formula, system, functional, remark, result
bare molybdenum(110), "MoCl5 adsorbed on a full inhibitor layer of (dimethylamino)dimethyl(3,3,3-trifluoropropyl)silane (bound by SiMe2(C2H4CF3)(NMe2) → SiC7H15NF3* + ½ H2; 2.0 per nm²), less one molecule per cell,, surface cell area 1.54 nm², p = 10 Pa", transition-state theory on r²SCAN+rVV10, not checked against measurements; with estimated vibrations, "log10(equilibrium coverage) of the molecularly adsorbed species at 400 °C, as a fraction of sites and with reactions neglected 0.0"
"amorphous Si3N4 film surface with NH2 and NH site densities of 4.3 and 4.3 nm⁻², respectively", "tricarbonyl(trimethylenemethane)ruthenium adsorbed on a full inhibitor layer of 1,2-ethanedithiol (bound by ethanedithiol + NH2* → C2H5S2* + NH3; 3.4 per nm²), surface cell area 1.16 nm², p = 10 Pa", transition-state theory on optB88-vdW//r²SCAN+rVV10, not checked against measurements; one patch of a glass that a learned potential made; the reference layer relaxed to a lower form; the slab has a lower form; with estimated vibrations, "log10(equilibrium coverage) of the molecularly adsorbed species at 250 °C, as a fraction of sites and with reactions neglected -8.0"
bare Ru(0001), "Si(NCO)4 adsorbed on a full inhibitor layer of (dimethylamino)trimethylsilane (bound by SiMe3(NMe2) → SiC5H14N* + ½ H2; 1.9 per nm²), less one molecule per cell,, 1.57 nm² cell, gas at 10 Pa", transition-state theory on r²SCAN+rVV10, not checked against measurements; with estimated vibrations, "log10(equilibrium coverage) of the molecularly adsorbed species at 250 °C, as a fraction of sites and with reactions neglected 0.0"
bare platinum(111), "tricarbonyl(trimethylenemethane)ruthenium adsorbed on a full inhibitor layer of pyridine (bound by pyridine → C5H4N* + ½ H2; 4.2 per nm²), less one molecule per cell,, surface cell area 1.67 nm², p = 10 Pa", transition-state theory on rev-vdW-DF2//r²SCAN+rVV10, not checked against measurements; it binds more strongly between the inhibitors; with estimated vibrations, "log10(equilibrium coverage) of the molecularly adsorbed species at 250 °C, as a fraction of sites and with reactions neglected -10.0"
bare Cu(111), "hydridodimethylaluminium adsorbed on a full inhibitor layer of butanethiol (bound by BuSH → C4H9S* + ½ H2; 6.1 per nm²), less one molecule per cell,, 1.48 nm² cell, gas at 10 Pa", transition-state theory on r²SCAN+rVV10, not checked against measurements; with estimated vibrations, "log10(equilibrium coverage) of the molecularly adsorbed species at 250 °C, as a fraction of sites and with reactions neglected 0.0"
a-SiO2 (4.1 OH/nm²), "(cyclopentadienyl)tris(dimethylamido)hafnium adsorbed on a full inhibitor layer of CF3COOH (bound by CF3COOH + OH* → C2O2F3* + H2O; 3.4 per nm²), less one molecule per cell,, surface cell area 1.45 nm², p = 10 Pa", transition-state theory on optB88-vdW//r²SCAN+rVV10, not checked against measurements; one patch of a glass that a learned potential made; the slab has a lower form; with estimated vibrations, "log10(equilibrium coverage) of the molecularly adsorbed species at 250 °C, as a fraction of sites and with reactions neglected -5.5"
clean TiN (100) facet, "Si2Cl6 adsorbed on a full inhibitor layer of butanethiol (bound by BuSH → C4H9S* + ½ H2; 5.6 per nm²), surface cell area 1.78 nm², p = 10 Pa", transition-state theory on r²SCAN+rVV10, not checked against measurements; the reference layer relaxed to a lower form; with estimated vibrations, "log10(equilibrium coverage) of the molecularly adsorbed species at 400 °C, as a fraction of sites and with reactions neglected -11.1"
"Si(100)-(2×1), with one H on each dimer atom, carrying the product of Mo(PhEt)2 → Mo(PhEt)* + PhEt (with further changes of bonds)", "H2 adsorbed, 1.18 nm² cell, gas at 10 Pa", transition-state theory on HSE06-D3(BJ)//r²SCAN+rVV10, not checked against measurements; the precursor's own reaction is doubtful, "log10(equilibrium coverage) of the molecularly adsorbed species at 250 °C, as a fraction of sites and with reactions neglected -7.9"
bare iridium(111), "bis(ethylcyclopentadienyl)ruthenium adsorbed on a full inhibitor layer of aniline (bound by aniline → aniline*; 1.3 per nm²), less one molecule per cell,, surface cell area 1.59 nm², p = 10 Pa", transition-state theory on optB88-vdW//r²SCAN+rVV10, not checked against measurements; with estimated vibrations, "log10(equilibrium coverage) of the molecularly adsorbed species at 250 °C, as a fraction of sites and with reactions neglected -2.6"
amorphous MoO3 with 4.1 OH per nm² (a model of molybdenum's native oxide), "(1-ethyl-1,4-cyclohexadiene)(ethylbenzene)ruthenium adsorbed, 1.46 nm² cell, gas at 10 Pa", transition-state theory on optB88-vdW//r²SCAN+rVV10, not checked against measurements; one patch of a glass that a learned potential made, "log10(equilibrium coverage) of the molecularly adsorbed species at 250 °C, as a fraction of sites and with reactions neglected 0.0"
bare tungsten(110), "dicarbonyl(methylcyclopentadienyl)(nitrosyl)molybdenum adsorbed on a full inhibitor layer of aniline (bound by aniline → C6H6N* + ½ H2; 2.7 per nm²), surface cell area 1.48 nm², p = 10 Pa", transition-state theory on optB88-vdW//r²SCAN+rVV10, not checked against measurements; with estimated vibrations, "log10(equilibrium coverage) of the molecularly adsorbed species at 250 °C, as a fraction of sites and with reactions neglected -5.4"
"hydroxylated monoclinic ZrO2(-111), with 4.5 bridging OH per nm², carrying the product of Mo(PhEt)2 → Mo(PhEt)* + PhEt", "H2 adsorbed, surface cell area 1.33 nm², p = 10 Pa", transition-state theory on HSE06-D3(BJ)//r²SCAN+rVV10, not checked against measurements; the precursor's own reaction is doubtful, "log10(equilibrium coverage) of the molecularly adsorbed species at 250 °C, as a fraction of sites and with reactions neglected -7.5"